With scalar-relativistic r²SCAN, we obtain for a two-atom system of uncharged Ca and Ir in free space (lowest unrestricted SCF solution located) an expectation value of S² (1.3 Å apart) of 0.76, an expectation value of S² (1.4 Å apart) of 0.76, an expectation value of S² (1.5 Å apart) of 0.76, an expectation value of S² (1.6 Å apart) of 0.76, an expectation value of S² (1.8 Å apart) of 0.76 and an expectation value of S² (2 Å apart) of 0.77.

Calculations on the reaction CH3C(CH)OH* → CH3C(C)OH* + H* on Ru(0001) with r²SCAN+rVV10//rev-vdW-DF2 (remark: the same calculation in rev-vdW-DF2 missed its lab check) yield an activation barrier from the adsorbed reactant of 0.28 eV.

Calculations on the reaction SiH2Cl2(g) → SiHCl2* + H* (dissociative adsorption) at the two atoms of one dimer (bare Ge and bare Ge) on otherwise Cl-covered Ge(001)-2×1 (2.56 nm² cell) with r²SCAN+rVV10 yield a Si-Ge distance at the transition state (a bond that the reaction forms) of 2.78 Å, a H-Ge distance at the transition state (a bond that the reaction forms) of 1.66 Å, a Si-H distance at the transition state (a bond that the reaction breaks) of 1.77 Å and a lower bound on the transition state's imaginary frequency of 123 cm-1.

With r2SCAN, we obtain for an In atom (neighbours O at 2.08, 2.16, 2.21, 2.21, 2.22 and 2.22 Å; nearest metal In at 3.28 Å; 2.65 Å from the defect) at interstitial H (charge +1; as a hydroxyl; nearest metals Ga at 2.4 Å, In at 2.6 Å, In at 2.9 Å, Zn at 3.0 Å and Ga at 3.1 Å) in amorphous indium gallium zinc oxide with an atomic ratio of In:Ga:Zn = 2:3:1 (remark: not checked against measurements; a learned potential made the glass; includes a lasting rearrangement of the glass; without the cell's charged background, about 0.2 eV higher per unit of positive charge; with the core hole its sign may differ) an initial-state In 1s binding-energy shift (relative to its element's mean in the defect-free film) of -0.25 eV and an initial-state In 1s binding-energy shift (relative to the same atom without the defect) of 0.44 eV.